Calculated properties

formula	space group	system	theory	remark	result
Sn3Sb2As	I4/mmm, #139	(100) surface plane, film thickness 8.5 Å	PET-OMAD-S (machine-learned potential)	-	surface energy 0.40 J/m²
CrPd2O6	-	neutral O vacancy (next to 1 Cr and 2 Pd) in a sheet, 27-atom cell	PBEsol+U	doubtful: the run may have ended in a false, metastable or unconverged electronic or spin state	ionization potential 7.40 eV
kesterite ZnCu2GeS4	I-4, #82	Se-for-Ge substitution, 1 out of 4	PET-OMat-S+D3(BJ) (machine-learned potential)	-	substitution energy 2.61 eV
PdTe	R3m, #160	neutral Te monovacancy, periodic cell with 30 atoms	hybrid DFT (HSE06)	-	density of states within about 0.4 eV of the Fermi level 0.351 states/eV per atom
Zn2PdY3	P4/mmm, #123	-	DFT (PBEsol)	without LO-TO splitting	highest zone-center phonon frequency 175 cm⁻¹
BaAuCu	P-6m2	neutral Au vacancy, 24-atom cell, from the pure elements	DFT (r2SCAN)	-	formation energy 1.75 eV
In6Mg6Sr	C2/m, #12	neutral In self-interstitial, periodic cell with 26 atoms	DFT (r2SCAN)	-	density of states within about 0.4 eV of the Fermi level 0.333 states/eV per atom
Mo2WNb3	-	(001)-oriented film, roughly 14 Å in thickness, corresponding to a {110} face of the cubic parent	MS0	-	work function 4.57 eV
L12 LaSn3	Pm-3m	neutral Sn vacancy, 32-atom cell	DFT (r2SCAN)	-	density of states within about 0.4 eV of the Fermi level 0.509 states/eV per atom
Zn8NbZr2Hf	Cm, #8	neutral antisite Zn on the Zr sublattice (next to 1 Hf, 12 Zn and 3 Zr), relative to the pure elements, supercell of 36 atoms	DFT (PBEsol)	-	formation energy 0.55 eV
LuFrO2	P6_3/mmc, #194	neutral Lu monovacancy, periodic cell with 32 atoms	hybrid DFT (HSE06)	doubtful: the cell's symmetry or starting geometry may have kept it from a lower structure	theoretical widest gap near the Fermi level 2.686 eV; theoretical gap between filled and empty levels 0.000 eV; net spin moment of the cell 3 μB; largest spin moment on one atom 0.442 μB
BaAg2	Cmmm	Zn substituting for Ag, 1 in 16	DFT-LDA	doubtful	density of states within about 0.4 eV of the Fermi level 0.436 states/eV per atom
ZnAg2La	R-3m, #166	-	DFT (PBEsol)	-	lowest optical phonon at the zone centre (negative if imaginary) 33.63 cm⁻¹
Sn2Pb3Se5	Immm, #71	(100) surface plane, film thickness 8.5 Å	r²SCAN+rVV10	-	electron affinity 3.53 eV
Mo2Nb6Ta	C2/m, #12	(100) surface plane, film thickness 4.9 Å	DFT (PBEsol)	-	work function 3.64 eV
AlInCu2S4	I-42m, #121	Zn-for-Cu substitution, 1 out of 8	DFT (PBEsol)	-	substitution energy 0.35 eV